Calculated properties

[HSE06] tetragonal Bi2KMg2Na in P4mm, tetragonal: calculated smallest direct gap = 0.745 eV
[GAM] CsO in Cmce, +0.75% uniaxial strain along [010]: calculated smallest direct gap = 1.358 eV
[HSE06] monoclinic MgS6V2 in C2/m, monoclinic, (001) plane strained biaxially by -3%: calculated smallest direct gap = 1.581 eV
[r2SCAN+D3(BJ)] InGaSe2 in P3m1, +1.5% shear strain between [11-20] and [0001]: calculated smallest direct gap = 0.905 eV
[r2SCANh+SOC] rhombohedral SSeZn2 in R3m, rhombohedral: calculated smallest direct gap = 2.545 eV
[PBEsol] SrMgSe2 in R-3m, +1.5% biaxial strain in the (0001) plane: calculated smallest direct gap = 2.058 eV
[HSE06] orthorhombic AgAlO2, +4.5% uniaxial strain parallel to [001]: calculated smallest direct gap = 2.546 eV
[HSE06+D3] orthorhombic Al2Te5 in Cmc21, orthorhombic, (001) plane strained biaxially by -1%: calculated smallest direct gap = 1.807 eV, energy relative to the unstrained cell = 1.141 meV/atom, mean in-plane stress, positive in tension = -0.550 GPa
[PBEsol0] B3NP2 in Imm2, +3% uniaxial strain along [010]: calculated smallest direct gap = 2.422 eV
[HSE06] Sb2OSeS in P1 (remark: doubtful: the cells may differ in a second way, such as a distortion that only some of them made, so their differences needn't come from the stated change): calculated smallest direct gap = 1.714 eV
[v2-sregTM] tetragonal Ba2FInO3 in P4/nmm, tetragonal: calculated smallest direct gap = 3.094 eV
[HSE06] tetragonal Cd4MgTe5 in I-4m2, tetragonal, ε_biax = -3% in the (001) plane, all other strains zero: calculated smallest direct gap = 1.975 eV, energy relative to the unstrained cell = 17.77 meV/atom, mean in-plane stress, positive in tension = -2.891 GPa